Computed values

The reaction HfI4 → HfI4* (between the inhibitors) at a full inhibitor layer of (dimethylamino)trimethylsilane (bound by SiMe3(NMe2) + H* → SiC3H9* + C2H7N; 2.5 per nm²), less one molecule per cell, on amorphous HfO2 with 6.7 OH per nm² (1.19 nm² cell, gas at 10 Pa) was studied in transition-state theory on rev-vdW-DF2//r2SCAN+rVV10 (remark: not checked against measurements; a higher saddle may lie on the way; a lower path may exist; from a constrained structure, not a true saddle; one patch of a glass that a learned potential made; the product can fall back, so it assumes a further step that takes 1 s; the top may be a constrained point on the way into the layer; with estimated vibrations), where its base-10 logarithm of the per-site net rate in s⁻¹ at 150 °C, assuming no competing reactions equals 0.9, its base-10 logarithm of the per-site net rate in s⁻¹ at 250 °C, assuming no competing reactions equals -0.4 and its base-10 logarithm of the per-site net rate in s⁻¹ at 350 °C, assuming no competing reactions equals -2.7.

Within transition-state theory on optB88-vdW//r2SCAN+rVV10, the reaction N-H* + HfCp2Me2 → N-Hf(C5H5)2Me* + CH4 (HfCp2Me2 = bis(cyclopentadienyl)dimethylhafnium) on amorphous Si3N4 with 4.3 NH2 and 4.3 NH per nm² (1.16 nm² cell, gas at 10 Pa) (remark: r2SCAN+rVV10 missed its lab check on sticking probabilities; its edge-sharing tetrahedra may be unusually reactive; one patch of a glass that a learned potential made; the slab has a lower form) is found to have a base-10 logarithm of the per-site net rate in s⁻¹ at 150 °C, assuming no competing reactions of -2.8, a base-10 logarithm of the per-site net rate in s⁻¹ at 250 °C, assuming no competing reactions of -2.9, a base-10 logarithm of the per-site net rate in s⁻¹ at 350 °C, assuming no competing reactions of -2.9 and a base-10 logarithm of the per-site net rate in s⁻¹ at 450 °C, assuming no competing reactions of -2.9.

The reaction O-H* + AlMe2(OiPr) → O-AlMe(OiPr)* + CH4 (AlMe2(OiPr) = isopropoxodimethylaluminium) at a full inhibitor layer of bis(dimethylamino)dimethylsilane (bound by SiMe2(NMe2)2 + H* → SiC4H12N* + C2H7N; 1.8 per nm²), less one molecule per cell, on non-crystalline Al2O3 with 7.2 surface OH groups per square nanometer (10 Pa gas pressure, 1.11 nm² cell) was studied in transition-state theory on HSE06-D3(BJ)//r2SCAN+rVV10 (remark: not checked against measurements; one patch of a glass that a learned potential made; the slab has a lower form; with estimated vibrations), where its base-10 logarithm of the per-site net rate in s⁻¹ at 150 °C, assuming no competing reactions equals 4.4, its base-10 logarithm of the per-site net rate in s⁻¹ at 250 °C, assuming no competing reactions equals 4.3 and its base-10 logarithm of the per-site net rate in s⁻¹ at 350 °C, assuming no competing reactions equals 4.3.

Within transition-state theory on optB88-vdW//r2SCAN+rVV10, the reaction O-[C3H9Si]* + TaCl5 → O-TaCl4* + [C3H9Si]Cl at a full inhibitor layer of (dimethylamino)trimethylsilane (bound by SiMe3(NMe2) + H* → SiC3H9* + C2H7N; 2.8 per nm²), less one molecule per cell, on non-crystalline SiO2 with 4.1 surface OH groups per square nanometer (10 Pa gas pressure, 1.45 nm² cell) (remark: not checked against measurements; one patch of a glass that a learned potential made; the slab has a lower form; with estimated vibrations) is found to have a base-10 logarithm of the per-site net rate in s⁻¹ at 250 °C, assuming no competing reactions of -8.0, a base-10 logarithm of the per-site net rate in s⁻¹ at 400 °C, assuming no competing reactions of -6.3 and a base-10 logarithm of the per-site net rate in s⁻¹ at 550 °C, assuming no competing reactions of -5.3.

Within transition-state theory on rev-vdW-DF2//r2SCAN+rVV10, the reaction C5H9O2* + H2O → tBuCOOH + OH* at a full inhibitor layer of pivalic acid (bound by tBuCOOH → C5H9O2* + ½ H2; 3.4 per nm²) on bare (111) face of copper (10 Pa gas pressure, 1.48 nm² cell) (remark: r2SCAN+rVV10 missed its lab check on layers' densities and losses; a higher saddle may lie on the way) is found to have a base-10 logarithm of the per-site net rate in s⁻¹ at 150 °C, assuming no competing reactions of 0.5, a base-10 logarithm of the per-site net rate in s⁻¹ at 250 °C, assuming no competing reactions of 1.6, a base-10 logarithm of the per-site net rate in s⁻¹ at 350 °C, assuming no competing reactions of 2.3 and a base-10 logarithm of the per-site net rate in s⁻¹ at 450 °C, assuming no competing reactions of 2.7.

Within transition-state theory on rev-vdW-DF2//r2SCAN+rVV10, the reaction Ru(cymene)(chd) → C16H21Ru* + H* (by C-H scission; Ru(cymene)(chd) = (1,3-cyclohexadiene)(p-cymene)ruthenium) at a full inhibitor layer of bis(dimethylamino)dimethylsilane (bound by SiMe2(NMe2)2 → SiC6H17N2* + ½ H2; 1.9 per nm²), less one molecule per cell, on bare (0001) face of ruthenium (10 Pa gas pressure, 1.57 nm² cell) (remark: not checked against measurements; a spectator ligand has slipped on or left its metal; assumes that the H is carried off; from a constrained structure, not a true saddle; the top may be a constrained point on the way into the layer; with estimated vibrations) is found to have a base-10 logarithm of the per-site net rate in s⁻¹ at 150 °C, assuming no competing reactions of -1.6, a base-10 logarithm of the per-site net rate in s⁻¹ at 250 °C, assuming no competing reactions of -1.7 and a base-10 logarithm of the per-site net rate in s⁻¹ at 350 °C, assuming no competing reactions of -1.8.

The reaction HfCp(NMe2)3 → Hf(C5H5)(NMe2)2* + NMe2* (HfCp(NMe2)3 = (cyclopentadienyl)tris(dimethylamido)hafnium) at a full inhibitor layer of isopropanol (bound by iPrOH → C3H7O* + ½ H2; 4.0 per nm²) on bare (110) face of tungsten (10 Pa gas pressure, 1.48 nm² cell) was studied in transition-state theory on rev-vdW-DF2//r2SCAN+rVV10 (remark: not checked against measurements; a product has no bond to the surface, and might desorb; the product can fall back, so it assumes a further step that takes 1 s; with estimated vibrations), where its base-10 logarithm of the per-site net rate in s⁻¹ at 150 °C, assuming no competing reactions equals -37.9, its base-10 logarithm of the per-site net rate in s⁻¹ at 250 °C, assuming no competing reactions equals -32.1 and its base-10 logarithm of the per-site net rate in s⁻¹ at 350 °C, assuming no competing reactions equals -29.7.

The reaction Hf(NMe2)4 → C8H23HfN4* + H* (by C-H scission, on the surface's metal atoms; Hf(NMe2)4 = tetrakis(dimethylamido)hafnium) at a full inhibitor layer of bis(dimethylamino)dimethylsilane (bound by SiMe2(NMe2)2 → SiC4H12N* + C2H6N*; 1.1 per nm²), less one molecule per cell, on clean TiN(100) (10 Pa gas pressure, 1.78 nm² cell) was studied in transition-state theory on optB88-vdW//r2SCAN+rVV10 (remark: not checked against measurements; no path to this product was searched; with estimated vibrations), where its base-10 logarithm of the per-site net rate in s⁻¹ at 150 °C, assuming no competing reactions equals -16.4, its base-10 logarithm of the per-site net rate in s⁻¹ at 250 °C, assuming no competing reactions equals -10.8 and its base-10 logarithm of the per-site net rate in s⁻¹ at 350 °C, assuming no competing reactions equals -7.0.

The reaction O-H* + HfCl4 → O-HfCl3* + HCl at a full inhibitor layer of acetic acid (bound by AcOH + OH* → C2H3O2* + H2O; 3.4 per nm²), less one molecule per cell, on OH-terminated a-WO3 (4.1 OH/nm²) as a model for tungsten native oxide (10 Pa gas pressure, 1.46 nm² cell) was studied in transition-state theory on HSE06-D3(BJ)//r2SCAN+rVV10 (remark: not checked against measurements; a structure isn't fully relaxed; one patch of a glass that a learned potential made; other bonds change too; with estimated vibrations), where its base-10 logarithm of the per-site net rate in s⁻¹ at 150 °C, assuming no competing reactions equals 0.9, its base-10 logarithm of the per-site net rate in s⁻¹ at 250 °C, assuming no competing reactions equals 3.1 and its base-10 logarithm of the per-site net rate in s⁻¹ at 350 °C, assuming no competing reactions equals 3.3.